r2SCAN+U shifted to the HSE06 gap run on Li₂Fe(CO₃)₂ [P2₁/c, No. 14] finished: principal refractive index at 589 nm (axis inclined 33° to c) = 1.51, refractive index nb at 589 nm = 1.55, refractive index n at 11° from [100] (λ = 589 nm) = 1.61
r2SCAN+U shifted to the HSE06 gap run on CsSnMoF6 [Imma] finished: refractive index along the a axis at 589 nm = 1.74, refractive index nb at 589 nm = 1.70, nc(589 nm) = 1.73
r2SCAN+rVV10 shifted to the HSE06 gap run on RbMgAuTe₂ [Cmme, No. 67] finished: refractive index along the a axis at 589 nm = 2.50, refractive index nb at 589 nm = 2.62, nc(589 nm) = 2.63
r2SCAN shifted to the HSE06 gap run on Ca₂CuRh₃O₈ [Cm, No. 8] finished: refractive index nb at 589 nm = 1.70, refractive index n at 6° from [100] (λ = 589 nm) = 1.66, n (λ = 589 nm, E nearly ⊥ ab) = 2.33
r2SCAN shifted to the HSE06 gap + spin-orbit coupling run on Cs₂Pb₂BrCl₅ [Amm2, No. 38] finished: refractive index along the a axis at 589 nm = 2.16, refractive index nb at 589 nm = 2.20, nc(589 nm) = 2.07
r2SCAN shifted to the HSE06 gap run on LiIO₄ [P2₁/c, No. 14] finished: refractive index n at 48° from [100] (λ = 589 nm) = 1.79, refractive index nb at 589 nm = 1.81, principal refractive index at 589 nm (axis inclined 25° to c) = 1.81
r2SCAN+U shifted to the HSE06 gap run on CrVMoO₇ [P1̄, No. 2] finished: principal refractive index at 589 nm (axis inclined 23° to c) = 2.11, index of refraction at 30° to the b-axis for a wavelength of 589 nm = 2.20, refractive index n at 36° from [100] (λ = 589 nm) = 2.24
r2SCAN+U shifted to the HSE06 gap run on Sr₃MnSnO₇ [I4mm, No. 107] finished: ordinary refractive index at 589 nm = 2.56, nc(589 nm) = 2.18
r2SCAN shifted to the HSE06 gap run on Ra₂SrPoO₆ [R3̄, No. 148] finished: ordinary refractive index at 589 nm = 2.02, nc(589 nm) = 2.01
r2SCAN shifted to the HSE06 gap run on NaInSiS4 [Cmcm] finished: refractive index along the a axis at 589 nm = 2.10, refractive index nb at 589 nm = 2.27, nc(589 nm) = 2.30
r2SCAN shifted to the HSE06 gap run on CdPu₂O₈ [C2/m, No. 12] finished: refractive index n at 45° from [100] (λ = 589 nm) = 2.24, principal refractive index at 589 nm (axis inclined 30° to c) = 2.32, refractive index nb at 589 nm = 3.00
r2SCAN shifted to the HSE06 gap run on CaNpZr₂O₈ [Cmmm, No. 65] finished: refractive index along the a axis at 589 nm = 2.14, refractive index nb at 589 nm = 2.11, nc(589 nm) = 2.20